Crystal	Space group	System	measured	Theory	ΔEf [eV atom⁻¹]
layered perovskite Sr2VO4	-	-	-	r²SCAN+U	-3.01
Bi1 Cu3 S4	Pmn21, #31	-	-	r2SCAN meta-GGA	-0.29
cubic NiO	-	-	formation enthalpy = -239.7 kJ/mol (298.15 K)	r²SCAN+U+rVV10	-1.23
EuNi2Ga3	P6/mmm	-	-	r2SCAN meta-GGA	-0.48
CoC6H2O4N2·4H2O	P-1	-	-	r²SCAN+rVV10	-0.77
Ge1 Mg2 N4 Si1	I-42m, #121	-	-	r2SCAN meta-GGA	-0.93
Ca3Ga2O6	I4/mmm	-	-	HSE06 hybrid DFT	-2.50
F2 Ra1	Fm-3m, #225	-	-	r²SCAN+rVV10	-4.11
Al2 B2 Ca1 O7	R-3c, #167	-	-	r²SCANh	-3.10
BaCr2O4	Pmmn	-	-	r²SCAN+U	-2.61
Au1 Ga4 Rh5	R-3m, #166	-	-	r2SCAN meta-GGA	-0.58
RbGe3As3	Pnma	-	-	r²SCAN+rVV10	-0.26
rock-salt CaO	Fm-3m	-	formation enthalpy = -634.9 kJ/mol (cubic, 298 K)	r²SCAN+rVV10	-3.28
Al2SnO5	Pnnm	-	-	HSE06 hybrid DFT	-2.40
Ba1 K1 P1	P-62m, #189	-	-	r2SCAN meta-GGA	-0.83
La2 Mo3 O12	C2/c, #15	-	formation enthalpy = -4324 kJ/mol (monoclinic)	r²SCAN+U	-2.64
Sr6BiAl(BO3)6	R-3	-	-	r2SCAN meta-GGA	-2.93
Mg2 O3 Zn1	P-3m1, #164	-	-	r2SCAN meta-GGA	-2.49
Mn1 Pd2 Sn1	Fm-3m, #225	-	-	r2SCAN meta-GGA	-0.53
As4 Cd2 Ge1 Si1	I-4, #82	-	-	r2SCAN meta-GGA	-0.18
Fe1 O10 P2 Ti2	P21/c, #14	-	-	r²SCAN+U	-2.75
Al1 Hf2 Si2	Pbam, #55	-	-	r2SCAN meta-GGA	-0.59
F4 Ni1 Sr1	Cmc21, #36	-	-	r²SCAN+U	-3.27
Ge1 Ti1 Tm1	P4/nmm, #129	-	-	r2SCAN meta-GGA	-0.81
Cu1 S1 Sc2	Cmcm, #63	-	-	r2SCAN meta-GGA	-1.20
Ba1 Te3 Zr1	Pnma, #62	-	-	r2SCAN meta-GGA	-1.48
cubic ZrC	-	-	formation enthalpy = -196.6 kJ/mol (B1, 298 K)	r2SCAN meta-GGA	-1.00
Ca1 O1 Sc2	P63/mmc, #194	spin polarization neglected	-	r2SCAN meta-GGA	-1.39
Cu1 Ga1 Hg2 S4	I-4, #82	-	-	HSE06 hybrid DFT	-0.48
half-Heusler LiMgSb	-	-	-	r2SCAN meta-GGA	-0.70
Na2Te2O7	Imma	-	-	r2SCAN meta-GGA	-1.41
Co3 Fe3 Ga2	Pmmm, #47	-	-	OFR2	-0.15